DFT results

formula  case  method  remark  IIR per cell (E ⊥ surface) [km/mol]
amorphous SiO2 with 4.1 OH per nm²  band of the O-H stretch of OH bonded to Si (2 modes per cell) at the reacting site before the step O-H* + SiMe3(OMe) → O-SiMe2(OMe)* + CH4, 1.5 nm² cell  DFT (PBEsol)  not checked against measurements; one small patch, and a learned potential made the glass  120
otherwise H-covered Si(110)  band of the symmetric Ga-Cl stretch of Cl bonded to Ga (mixed with the Si-Ga stretch of Ga bonded to two Cl and Si; motion of the slab's own bonds; one mode per cell) at the reacting site after the step GaCl3(g) → GaCl2* + Cl* (at two bonded surface atoms (bare Si and bare Si)), 1.3 nm² cell  r2SCAN+rVV10  not checked against measurements; the product may have lower forms; less sure, as it couples to atoms that were held  13